Relaxed structures from a DFT study of Li on Ga's site at the threading screw (c-type) dislocation in GaN (P63mc)

They can include metastable forms and reference structures, such as a clean host or a free molecule. Learned potentials proposed many of the starting structures, and made any amorphous part.

The defect in the dipole's cell (Ga335LiN336), relaxed in r2SCAN with forces of up to 0.24 eV/Å left:
672
Lattice="17.5781 -19.2567 2.5678 20.6375 19.2567 -2.5087 0 0 10.3674" pbc="T T T"
N 15.383 13.292 -1.366
N 16.966 10.532 -1.327
N 23.311 10.564 -1.31
N 24.894 13.33 -1.298
N 20.138 10.551 -1.24
N 18.545 13.311 -1.176
N 21.72 13.324 -1.159
N 23.29 16.094 -0.991
Ga 13.749 8.694 -0.904
Ga 26.52 8.728 -0.908
N 20.114 16.083 -0.94
Ga 15.349 11.442 -0.781
Ga 15.345 5.947 -0.653
Ga 24.926 5.988 -0.69
Ga 16.943 8.697 -0.676
Ga 23.331 8.726 -0.676
Ga 24.925 11.475 -0.741
Ga 20.138 8.714 -0.598
Ga 18.538 11.455 -0.609
Ga 21.732 11.468 -0.598
Ga 16.938 14.201 -0.551
Ga 18.544 5.96 -0.509
Ga 21.737 5.975 -0.519
Ga 20.129 14.21 -0.452
Ga 23.322 14.221 -0.511
Ga 23.331 3.242 -0.35
N 4.249 3.241 -0.251
Ga 16.955 3.211 -0.326
Ga 20.148 3.222 -0.281
Ga 18.52 16.954 -0.227
Ga 21.705 16.964 -0.222
Ga 12.199 0.461 0.019
Ga 15.389 0.466 -0.009
Ga 18.577 0.47 0.004
Ga 21.757 0.486 0.011
Ga 24.913 0.535 -0.025
N 32.846 3.208 -0.019
N 7.495 3.231 0.06
N 9.264 0.387 0.233
Ga 2.633 2.288 0.231
Ga 23.399 -2.252 0.397
Ga 5.828 2.286 0.352
Ga 34.469 2.263 0.383
N 31.236 5.983 0.436
N 28.275 -3.159 0.539
Ga 13.827 -2.284 0.477
N 29.681 3.259 0.485
N 9.051 5.951 0.508
Ga 26.61 -2.184 0.661
Ga 31.258 2.319 0.659
N 10.618 8.705 0.708
N 29.652 8.734 0.708
N 29.79 -5.954 0.844
Ga 24.991 -4.993 0.805
N 8.948 -3.144 0.769
N 10.739 3.214 0.81
Ga 32.865 5.026 0.816
N 7.428 -5.923 0.908
Ga 12.243 -5.023 0.899
Ga 10.634 -2.244 0.932
Ga 9.05 2.384 0.873
Ga 7.393 5.031 0.875
N 28.062 5.962 0.888
N 12.22 5.945 0.978
N 26.484 8.733 1.047
Ga 10.648 -7.769 1.124
Ga 26.567 -7.779 1.1
N 13.791 8.697 1.052
Ga 28.15 -4.999 1.229
N 31.399 -3.19 1.198
Ga 29.7 4.989 1.249
Ga 8.983 7.778 1.159
N 15.391 11.436 1.173
N 24.897 11.497 1.214
N 5.812 -3.163 1.31
N 26.462 3.178 1.31
N 15.371 5.92 1.303
N 24.902 5.964 1.263
N 16.964 8.685 1.278
N 23.312 8.724 1.278
N 18.552 11.463 1.344
Ga 9.062 -4.985 1.352
N 13.8 3.137 1.44
Ga 10.581 5.023 1.396
N 18.552 5.931 1.446
N 21.729 5.946 1.435
N 20.138 8.706 1.356
N 21.723 11.481 1.356
N 16.974 14.221 1.404
N 23.306 14.253 1.444
Ga 7.476 -7.771 1.482
Ga 29.736 -7.795 1.471
N 34.521 -3.177 1.543
Ga 12.162 7.784 1.547
Ga 28.111 7.789 1.511
N 20.135 14.236 1.501
Ga 29.767 -2.293 1.648
N 28.453 0.229 1.614
N 16.971 3.164 1.631
N 23.323 3.173 1.602
Ga 31.336 -5.061 1.725
N 7.162 -0.37 1.66
N 20.151 3.175 1.674
Ga 13.755 10.532 1.665
Ga 26.522 10.561 1.7
N 18.544 16.992 1.727
N 21.71 17.002 1.733
Ga 5.875 -5.031 1.776
N 4.162 -0.39 1.804
Li 28.121 2.32 1.846
Ga 26.529 5.008 1.781
Ga 15.347 7.779 1.847
Ga 24.932 7.805 1.831
Ga 7.396 -2.253 1.883
N 1.02 -0.41 1.855
N 32.881 -0.395 1.89
N 36.064 -0.415 1.928
N 15.416 0.394 1.947
N 24.997 0.398 1.94
Ga 13.751 5.026 1.873
Ga 16.953 10.521 1.904
Ga 23.334 10.557 1.919
Ga 15.373 13.245 1.868
Ga 24.928 13.316 1.93
N 29.614 -0.342 2.046
N 12.252 0.29 1.974
N 18.593 0.416 1.96
N 21.784 0.42 1.968
Ga 18.547 7.787 1.999
Ga 21.742 7.8 1.994
Ga 20.142 10.543 1.99
Ga 12.23 2.218 2.055
Ga 16.951 5.039 2.099
Ga 23.346 5.052 2.064
Ga 18.545 13.283 2.053
Ga 21.734 13.3 2.07
N 18.612 -16.023 2.248
Ga 4.248 -2.28 2.185
Ga 32.917 -2.306 2.194
Ga 24.984 2.331 2.238
N 2.618 2.352 2.187
Ga 20.149 5.047 2.157
Ga 23.322 16.056 2.236
N 15.406 -16.033 2.298
N 17.019 -2.337 2.277
N 20.213 -2.327 2.264
Ga 8.805 0.342 2.308
Ga 15.381 2.286 2.317
N 34.441 2.335 2.343
N 5.804 2.381 2.302
Ga 20.129 16.04 2.289
N 13.838 -2.361 2.429
N 23.419 -2.324 2.354
Ga 18.565 2.299 2.395
Ga 21.756 2.309 2.388
N 17.002 -13.29 2.495
N 20.212 -13.283 2.509
N 18.616 -5.07 2.485
N 21.815 -5.061 2.542
N 13.794 -13.29 2.633
N 18.609 -10.548 2.602
N 17.011 -7.812 2.625
N 20.214 -7.805 2.619
N 15.42 -5.08 2.579
N 26.658 -2.343 2.637
Ga 2.6 0.462 2.588
Ga 5.716 0.474 2.582
N 31.219 2.397 2.633
N 23.425 -13.287 2.694
N 15.403 -10.552 2.672
N 21.816 -10.543 2.687
Ga 17.009 -0.454 2.698
Ga 20.189 -0.445 2.701
Ga 23.381 -0.427 2.729
Ga 34.483 0.44 2.695
Ga 31.367 0.528 2.695
Ga 37.655 0.453 2.669
Ga 17.019 -16.974 2.8
N 13.813 -7.814 2.783
N 23.416 -7.796 2.766
N 25.014 -5.045 2.76
Ga 13.847 -0.46 2.751
Ga 26.566 -0.423 2.778
N 8.963 2.27 2.829
N 7.421 5.061 2.829
N 32.84 5.07 2.774
N 12.201 -10.532 2.888
N 25.016 -10.548 2.925
N 12.232 -5.09 2.851
N 10.679 -2.421 2.892
Ga 18.618 -3.2 2.978
Ga 21.805 -3.187 3.021
Ga 4.202 3.213 2.975
Ga 15.415 -14.227 3.113
Ga 18.606 -14.22 3.055
Ga 21.793 -14.22 3.147
N 10.607 -7.77 3.082
N 26.603 -7.795 3.056
Ga 15.445 -3.21 3.063
Ga 10.718 -0.535 3.104
N 9.03 7.768 3.117
Ga 17.014 -11.471 3.229
Ga 20.201 -11.464 3.238
Ga 17.028 -5.961 3.2
Ga 20.209 -5.95 3.185
N 28.202 -5.057 3.187
Ga 25.002 -3.163 3.212
Ga 32.861 3.198 3.208
N 29.608 4.978 3.225
Ga 15.428 -8.72 3.332
Ga 18.613 -8.712 3.254
Ga 21.797 -8.704 3.327
Ga 23.391 -5.938 3.323
N 9.008 -4.99 3.314
Ga 7.377 3.179 3.272
Ga 13.823 -11.469 3.368
Ga 23.383 -11.467 3.407
N 7.43 -7.752 3.44
N 29.784 -7.799 3.427
Ga 13.852 -5.974 3.375
Ga 12.302 -3.241 3.358
N 10.625 4.972 3.357
N 12.202 7.753 3.506
N 28.062 7.782 3.469
Ga 12.237 -8.704 3.554
Ga 24.973 -8.71 3.551
Ga 26.553 -5.951 3.633
N 29.93 -2.506 3.571
N 13.787 10.53 3.621
Ga 10.646 -11.467 3.651
Ga 10.653 -5.935 3.714
N 31.417 -5.098 3.674
N 5.842 -4.979 3.735
N 26.456 5 3.747
Ga 8.978 5.925 3.732
Ga 31.259 5.916 3.652
N 26.486 10.56 3.656
Ga 28.174 -3.235 3.771
N 7.427 -2.171 3.843
N 27.907 2.077 3.819
Ga 29.536 3.122 3.781
N 13.794 4.986 3.83
N 15.374 7.765 3.803
N 24.895 7.792 3.787
N 15.37 13.306 3.821
Ga 9.059 -8.698 3.881
Ga 28.147 -8.716 3.888
N 21.723 7.793 3.947
Ga 10.57 8.697 3.936
Ga 29.693 8.708 3.933
N 16.962 10.537 3.857
N 20.136 10.552 3.943
N 23.311 10.56 3.874
N 24.893 13.327 3.886
Ga 9.078 -3.166 3.974
N 12.241 2.177 4
Ga 10.565 3.137 4.002
N 23.301 5.032 4.019
N 18.551 7.78 3.952
N 18.54 13.314 4.008
N 21.718 13.323 4.025
Ga 29.745 -5.974 4.068
Ga 7.476 -5.932 4.135
N 32.979 -2.278 4.144
N 4.252 -2.232 4.141
N 16.965 5.012 4.053
N 20.137 5.026 4.111
Ga 28.091 5.946 4.106
N 24.848 2.256 4.205
Ga 12.153 5.93 4.205
N 20.109 16.084 4.245
N 23.289 16.093 4.193
Ga 29.775 -0.733 4.255
N 15.381 2.246 4.271
N 18.555 2.263 4.349
N 21.718 2.27 4.342
Ga 13.748 8.696 4.279
Ga 26.52 8.718 4.274
Ga 15.343 11.45 4.403
Ga 24.926 11.472 4.442
Ga 31.397 -3.327 4.46
Ga 5.895 -3.177 4.535
N 2.642 0.502 4.542
N 5.847 0.536 4.515
Ga 26.503 3.19 4.519
Ga 15.344 5.948 4.53
Ga 24.927 5.966 4.482
Ga 16.941 8.701 4.508
Ga 23.333 8.72 4.506
N 37.67 0.49 4.623
Ga 20.137 8.714 4.585
Ga 18.536 11.457 4.574
Ga 21.732 11.466 4.586
Ga 16.932 14.207 4.633
N 13.777 -0.509 4.707
N 16.978 -0.492 4.653
N 20.159 -0.484 4.655
N 23.315 -0.485 4.683
N 26.398 -0.506 4.737
N 31.318 0.407 4.672
N 34.494 0.478 4.651
Ga 13.742 3.198 4.662
Ga 18.542 5.961 4.674
Ga 21.736 5.973 4.662
Ga 20.126 14.211 4.732
Ga 23.321 14.219 4.673
N 17.004 -16.919 4.757
Ga 34.528 -3.236 4.77
Ga 23.322 3.237 4.82
N 18.601 -3.227 4.933
Ga 7.506 -0.404 4.899
Ga 28 0.492 4.941
N 4.249 3.242 4.933
Ga 16.952 3.212 4.857
Ga 20.142 3.223 4.902
N 18.603 -14.174 5.01
N 15.394 -3.233 5.02
N 21.806 -3.223 4.978
Ga 4.257 -0.449 5.038
Ga 18.513 16.955 4.957
Ga 21.702 16.964 4.962
N 15.401 -14.183 5.069
N 21.801 -14.165 5.1
N 20.214 -5.963 5.14
Ga 1.056 -0.461 5.084
Ga 32.906 -0.507 5.106
N 10.465 -0.406 5.085
N 17.005 -11.443 5.183
N 20.209 -11.437 5.192
N 18.611 -8.703 5.207
N 17.007 -5.967 5.154
N 25.014 -3.221 5.174
Ga 36.088 -0.476 5.156
Ga 12.198 0.46 5.204
Ga 15.385 0.466 5.175
Ga 18.569 0.47 5.187
Ga 21.738 0.484 5.194
Ga 24.876 0.518 5.17
N 7.495 3.231 5.243
N 32.816 3.214 5.167
N 13.8 -11.446 5.324
N 15.404 -8.706 5.286
N 21.817 -8.702 5.282
N 13.796 -5.965 5.332
N 23.421 -5.962 5.281
N 12.167 -3.207 5.322
N 23.411 -11.447 5.361
N 9.263 0.387 5.417
Ga 2.633 2.289 5.414
Ga 15.413 -16.06 5.526
Ga 18.601 -16.049 5.476
N 12.195 -8.706 5.511
N 25.015 -8.716 5.508
Ga 17.007 -2.284 5.506
Ga 20.194 -2.277 5.491
Ga 5.828 2.286 5.536
N 10.597 -11.478 5.609
N 26.615 -5.957 5.592
Ga 23.377 -2.261 5.576
Ga 34.459 2.265 5.561
N 31.225 5.966 5.61
Ga 17.007 -13.303 5.723
Ga 20.192 -13.295 5.737
N 10.589 -5.936 5.674
Ga 18.61 -5.035 5.715
N 28.223 -3.173 5.73
Ga 13.825 -2.285 5.662
N 9.051 5.952 5.691
Ga 18.605 -10.544 5.832
N 9.016 -8.704 5.838
N 28.195 -8.726 5.846
Ga 20.203 -7.786 5.849
Ga 15.425 -5.04 5.809
Ga 21.796 -5.027 5.771
Ga 26.538 -2.23 5.842
Ga 31.248 2.271 5.794
N 29.561 3.205 5.766
Ga 13.82 -13.305 5.859
Ga 23.376 -13.301 5.92
Ga 15.418 -10.549 5.901
Ga 21.792 -10.541 5.916
Ga 17.016 -7.792 5.855
N 10.618 8.707 5.892
N 29.649 8.73 5.89
Ga 13.828 -7.795 6.013
Ga 23.388 -7.784 5.995
N 29.783 -5.952 6.025
Ga 24.973 -5.015 5.991
N 8.947 -3.146 5.953
N 10.739 3.215 5.994
Ga 32.863 5.025 6.005
Ga 12.226 -10.555 6.114
N 7.428 -5.927 6.092
Ga 12.241 -5.026 6.083
Ga 10.633 -2.246 6.117
Ga 9.05 2.384 6.057
Ga 7.393 5.032 6.059
N 28.044 5.97 6.061
Ga 24.977 -10.553 6.153
N 12.22 5.946 6.162
N 13.79 8.699 6.235
N 26.479 8.734 6.23
Ga 10.645 -7.775 6.308
Ga 26.563 -7.785 6.283
Ga 8.984 7.779 6.343
Ga 28.138 -5.008 6.407
N 31.346 -3.154 6.399
Ga 29.697 5.036 6.421
N 24.892 5.959 6.438
N 15.385 11.445 6.356
N 24.896 11.498 6.397
Ga 9.061 -4.987 6.536
N 5.811 -3.164 6.494
N 26.473 3.179 6.489
N 15.37 5.921 6.487
N 16.961 8.689 6.462
N 20.135 8.708 6.539
N 23.309 8.723 6.46
N 18.549 11.466 6.528
N 21.722 11.481 6.539
N 13.8 3.137 6.624
Ga 10.581 5.023 6.579
N 18.55 5.933 6.629
N 21.726 5.948 6.618
N 16.968 14.227 6.587
N 23.305 14.253 6.627
Ga 7.475 -7.776 6.665
Ga 29.735 -7.794 6.653
N 34.507 -3.169 6.727
Ga 12.162 7.785 6.731
Ga 28.108 7.798 6.696
N 20.132 14.237 6.685
Ga 29.686 -2.21 6.78
N 7.161 -0.371 6.844
N 16.971 3.165 6.814
N 23.326 3.185 6.78
Ga 13.753 10.534 6.849
Ga 31.316 -5.041 6.907
N 28.198 0.387 6.921
N 20.151 3.179 6.858
Ga 26.52 10.563 6.883
N 18.537 16.992 6.91
N 21.707 17.002 6.916
Ga 5.875 -5.033 6.96
N 1.019 -0.41 7.04
N 4.161 -0.391 6.988
Ga 28.119 2.339 6.969
Ga 26.519 5.056 6.961
Ga 15.346 7.781 7.031
Ga 24.928 7.808 7.013
Ga 15.365 13.256 7.048
Ga 7.395 -2.254 7.067
N 32.863 -0.379 7.079
N 36.059 -0.414 7.115
N 15.414 0.394 7.131
N 18.59 0.417 7.144
N 24.968 0.418 7.135
Ga 13.751 5.026 7.056
Ga 16.95 10.526 7.087
Ga 23.333 10.558 7.103
Ga 24.927 13.317 7.113
N 12.251 0.29 7.159
N 21.774 0.425 7.152
Ga 12.23 2.218 7.239
Ga 18.545 7.789 7.182
Ga 21.738 7.803 7.178
Ga 20.14 10.545 7.174
Ga 18.541 13.286 7.236
N 29.439 -0.267 7.332
Ga 16.95 5.04 7.282
Ga 20.146 5.05 7.342
Ga 23.337 5.06 7.253
Ga 21.732 13.301 7.253
N 18.61 -16.022 7.432
Ga 4.247 -2.281 7.369
N 20.21 -2.325 7.448
Ga 32.894 -2.295 7.372
Ga 24.938 2.328 7.449
N 2.62 2.351 7.37
Ga 23.319 16.057 7.419
N 15.398 -16.03 7.483
N 17.018 -2.337 7.461
N 23.412 -2.318 7.536
Ga 8.804 0.342 7.491
Ga 15.381 2.287 7.501
N 34.449 2.339 7.52
N 5.804 2.38 7.486
Ga 20.124 16.041 7.472
N 13.837 -2.362 7.613
Ga 18.565 2.3 7.579
Ga 21.753 2.312 7.571
N 17 -13.289 7.678
N 20.212 -13.282 7.692
N 18.615 -5.07 7.669
N 21.814 -5.059 7.726
N 13.788 -13.292 7.817
N 18.608 -10.547 7.786
N 17.011 -7.813 7.808
N 20.214 -7.804 7.803
N 15.419 -5.08 7.763
N 26.636 -2.298 7.83
Ga 2.599 0.462 7.772
Ga 5.716 0.474 7.766
N 31.245 2.416 7.782
N 23.425 -13.287 7.877
N 15.402 -10.553 7.855
N 21.816 -10.542 7.871
N 25.013 -5.035 7.949
Ga 13.847 -0.46 7.934
Ga 17.008 -0.453 7.882
Ga 20.185 -0.443 7.886
Ga 23.371 -0.423 7.912
Ga 26.571 -0.376 7.946
Ga 34.478 0.445 7.881
Ga 37.653 0.453 7.853
Ga 31.355 0.552 7.873
Ga 17.016 -16.973 7.983
N 13.811 -7.816 7.967
N 23.416 -7.793 7.951
N 12.23 -5.091 8.035
N 8.963 2.27 8.012
N 7.421 5.061 8.013
N 32.846 5.082 7.961
N 12.197 -10.538 8.07
N 25.016 -10.546 8.109
N 10.678 -2.421 8.076
Ga 18.606 -14.22 8.239
N 26.602 -7.791 8.24
Ga 15.444 -3.211 8.247
Ga 18.617 -3.2 8.162
Ga 21.804 -3.185 8.205
Ga 4.202 3.213 8.159
Ga 15.414 -14.226 8.297
Ga 21.793 -14.219 8.33
N 10.606 -7.772 8.265
Ga 10.717 -0.535 8.288
N 9.03 7.769 8.301
Ga 17.014 -11.471 8.412
Ga 20.201 -11.463 8.422
Ga 18.613 -8.711 8.437
Ga 17.027 -5.961 8.384
Ga 20.209 -5.949 8.369
N 28.198 -5.05 8.367
Ga 24.997 -3.149 8.398
Ga 32.885 3.207 8.391
N 29.635 5.085 8.365
Ga 15.428 -8.721 8.515
Ga 21.798 -8.703 8.512
Ga 23.391 -5.934 8.509
N 9.007 -4.991 8.497
Ga 12.301 -3.242 8.542
Ga 7.377 3.179 8.455
N 10.626 4.972 8.541
Ga 13.823 -11.47 8.552
Ga 23.383 -11.466 8.591
N 7.429 -7.754 8.623
N 29.782 -7.793 8.61
Ga 13.852 -5.975 8.558
Ga 12.235 -8.707 8.736
Ga 24.973 -8.709 8.735
N 12.202 7.753 8.689
N 28.065 7.805 8.653
Ga 10.644 -11.468 8.831
Ga 26.551 -5.948 8.817
N 29.893 -2.441 8.753
Ga 31.284 5.964 8.848
N 13.788 10.528 8.805
N 26.485 10.568 8.839
Ga 10.653 -5.936 8.898
N 31.402 -5.075 8.855
N 5.841 -4.98 8.919
Ga 28.157 -3.232 8.94
N 27.979 2.328 8.919
N 26.46 5.052 8.914
Ga 8.978 5.925 8.915
N 7.426 -2.172 9.026
Ga 29.689 3.276 8.984
N 13.795 4.986 9.014
N 15.375 7.763 8.987
N 24.893 7.805 8.967
Ga 9.059 -8.698 9.064
Ga 28.147 -8.714 9.072
N 18.553 7.778 9.135
N 21.724 7.794 9.131
Ga 10.57 8.698 9.119
Ga 29.699 8.722 9.118
Ga 9.078 -3.167 9.157
N 12.242 2.177 9.184
Ga 10.566 3.137 9.186
N 16.967 5.011 9.237
N 23.307 5.038 9.206
Ga 29.741 -5.97 9.255
Ga 7.476 -5.932 9.319
N 32.968 -2.268 9.319
N 4.251 -2.233 9.325
Ga 29.704 -0.662 9.331
N 20.14 5.025 9.295
Ga 28.105 5.977 9.302
N 24.876 2.284 9.389
Ga 12.153 5.93 9.389
N 15.384 2.246 9.455
N 18.56 2.263 9.532
N 21.73 2.273 9.524
Ga 31.378 -3.302 9.631
Ga 5.894 -3.177 9.718
N 2.639 0.501 9.725
N 5.846 0.535 9.699
N 16.984 -0.49 9.837
N 20.173 -0.481 9.841
N 34.463 0.475 9.834
N 37.66 0.489 9.808
Ga 13.744 3.198 9.846
Ga 26.494 3.29 9.774
N 17.007 -16.919 9.94
N 13.78 -0.508 9.891
N 23.349 -0.473 9.867
N 26.536 -0.37 9.914
N 31.238 0.393 9.861
Ga 34.517 -3.231 9.952
N 18.609 -3.224 10.117
Ga 7.506 -0.404 10.082
N 18.605 -14.174 10.194
N 15.398 -3.231 10.203
N 21.823 -3.214 10.163
Ga 4.255 -0.45 10.221
Ga 28.017 0.824 10.161
N 15.405 -14.181 10.253
N 21.802 -14.165 10.284
N 17.01 -5.965 10.338
N 20.221 -5.958 10.324
Ga 1.05 -0.462 10.267
Ga 32.868 -0.511 10.295
Ga 36.072 -0.476 10.338
N 10.466 -0.405 10.269
N 17.007 -11.441 10.366
N 20.211 -11.434 10.376
N 18.614 -8.7 10.391
N 25.061 -3.176 10.361
N 13.805 -11.44 10.507
N 23.412 -11.445 10.545
N 15.407 -8.703 10.469
N 21.822 -8.696 10.466
N 13.799 -5.96 10.515
N 23.435 -5.946 10.466
N 12.169 -3.204 10.505
Ga 15.42 -16.058 10.709
Ga 18.603 -16.049 10.66
N 12.201 -8.695 10.692
N 25.019 -8.711 10.691
Ga 17.012 -2.283 10.689
Ga 20.204 -2.275 10.675
N 10.611 -11.447 10.787
N 26.627 -5.947 10.776
Ga 17.01 -13.301 10.907
Ga 20.194 -13.293 10.921
N 10.591 -5.932 10.857
Ga 18.614 -5.032 10.898
Ga 13.829 -13.298 11.044
Ga 18.607 -10.542 11.016
N 9.019 -8.694 11.02
N 28.196 -8.725 11.029
Ga 17.019 -7.79 11.039
Ga 20.206 -7.783 11.032
Ga 15.428 -5.037 10.993
Ga 21.804 -5.021 10.955
Ga 23.376 -13.3 11.103
Ga 15.422 -10.546 11.085
Ga 21.794 -10.538 11.099
Ga 13.833 -7.789 11.197
Ga 23.394 -7.775 11.178
Ga 24.978 -10.55 11.336
Ga 12.237 -10.539 11.299
